Within r2SCAN+rVV10, the etch step *Ga + *NH2 + HF(g) → *Ga-F + NH3(g) (HF turning NH2 into NH3; once the site has reacted with 1 HF) on (10-10) surface of GaN with one OH bonded to each outermost gallium atom and one H to each outermost nitrogen atom (0.99 nm² supercell) (remark: the saddle covers only a later part of the step) is found to have a difference in outward supercell dipole between the transition state and the starting surface (TS minus surface) of 0.07 e Å.
A Cl atom (bonded to Al and 2 Ni of the surface) of reacted WCl6 (split into Cl4W (on Al and Ni) and 2 × Cl (on Al and Ni)) on bare NiAl(110) (coverage 1.08 per nm²) was studied in r2SCAN+rVV10 (remark: other products may be lower), where its Cl–Al(surf) bond length equals 2.30 angstrom, its shortest adsorbate–surface Cl–Ni distance equals 2.37 angstrom, its max. Cl-Ni bond length (adsorbate-substrate) equals 2.49 angstrom and its height h above the top non-H atom of the adsorbate-free slab equals 1.6 angstrom.
Within r2SCAN, wurtzite-structure Al0.83Sc0.17N with 12.5% of its cation sites occupied by Gd (σ = 0, Al34Sc8Gd6N48 SQS (one configuration), homogeneous P reversal, wurtzite → h-BN-like → inverted wurtzite) (remark: not checked against measurements) is found to have a polarization reversal barrier of 173.1 meV per formula unit and a ΔE(reversed − initial), same dopant site occupancy of -0.7 meV per formula unit.
HCOOH adsorbed on bare monoclinic ZrO2(-111) (coverage 0.75 per nm², reacted: split into CHO2 (on Zr) and H (on O), 1 O-H bond opened) was studied in RPBE-D3//r2SCAN+rVV10 (remark: other products may be lower), where its reactive adsorption energy from the gas (negative if exothermic) equals -2.11 eV.
gaseous HfEt(NMe2)3 was studied in PBE0-D3(BJ), where its distance from the central Hf to the ligand C atom equals 2.243 angstrom, its distance from the central Hf to the ligand N atom equals 2.025 angstrom, its q_IAO of the central Hf equals 1.36 e and its Bader charge of the central Hf atom equals 2.38 e.
Within r2SCAN, (100) cleavage of molybdenum (Mo) (Im-3m) (split where the atomic layer spacing is 1.58 Å) (remark: r2SCAN probably overstates the clean faces' magnetism) is found to have a maximum atomic moment m_max at a rigid cleavage opening of 2.6 Å of 0.80 Bohr magnetons, a maximum atomic moment m_max at a rigid cleavage opening of 3.6 Å of 0.84 Bohr magnetons and a largest site magnetic moment with the two halves moved rigidly far apart of 0.84 Bohr magnetons.
Within r2SCAN, a Zn atom (with a share of the trapped electrons; neighbours O at 1.96, 2.05 and 2.18 Å; nearest metal Zn at 2.57 Å; 1.5 Å from the defect) at an O vacancy (charge 0; the missing O was bonded to 1 In and 3 Zn; nearest metals Zn at 1.5 Å, Zn at 1.7 Å, In at 1.9 Å, Zn at 2.5 Å and Zn at 3.6 Å) in amorphous oxide with a metal composition of In:Ga:Zn = 1:1:4 (remark: a learned potential made the glass) is found to have a change in s-orbital occupation in the atomic sphere relative to the same atom in the defect-free structure of 0.06.
Within r2SCAN, an In atom (bonded to 7 O; to 6 O without the defect; 3.94 Å from the defect) at an O vacancy (charge 0; the missing O was bonded to 3 In and 1 Ga; nearest metals Ga at 1.7 Å, In at 2.0 Å, In at 2.5 Å, In at 2.7 Å and In at 3.2 Å) in amorphous In-Ga-O with In:Ga = 1:1 (remark: not checked against measurements; a learned potential made the glass; it may ionize in a larger cell; with the core hole its sign may differ) is found to have an In 1s XPS binding energy shift (initial-state approximation) referenced to the mean of all In sites in the defect-free film of 0.51 eV and an initial-state In 1s core-level shift (CLS) from the same atom's binding energy in the pristine structure of 0.07 eV.
gaseous InH2(OEt) (name: ethoxodihydridoindium) was studied in ωB97M-V//ωB97X-D3(BJ) (remark: not checked against measurements), where its ionisation energy (vertical) equals 9.45 eV, its AIE equals 8.60 eV, its vertical electron affinity (VEA) equals 0.05 eV, its adiabatic electron affinity EA_ad equals 0.70 eV and its vertical electron detachment energy of the anion equals 1.54 eV.
monoclinic (P21/c) HfO2 with Er on 6.25% of the cation sites and compensating vacancies on 1.56% of the O sites (clamped to the polar phase's (111) plane at +2% biaxial strain, in its own lowest orientation, one quasi-random Hf30Er2O63 cell) was studied in HSE06 on r2SCAN+rVV10 geometries (remark: not checked against measurements; 4f levels left out), where its calculated energy gap (counting any defect levels) equals 5.30 eV.
Within HSE06, wurtzite-structure GaN with 50% of its cation sites occupied by Lu (fully relaxed, single Ga24Lu24N48 SQS) (remark: not checked against measurements) is found to have an ε⊥^S (static, E ⊥ c) of 10.73 and a static dielectric constant along c at fixed strain of 14.17.
A free-standing 1.74 nm thick (110) film of Ag (Fm-3m) (12 atomic layers, 300 K, current along [1-10]) was studied in r2SCAN (remark: not checked against measurements), where its ballistic conductance per unit width for a Fermi level shift of -0.2 eV equals 20.1 G₀/nm, its ballistic conductance per unit width for a Fermi level shift of -0.1 eV equals 20.3 G₀/nm, its ballistic conductance per unit width for a Fermi level shift of +0.1 eV equals 20.6 G₀/nm and its ballistic conductance per unit width for a Fermi level shift of +0.2 eV equals 20.6 G₀/nm.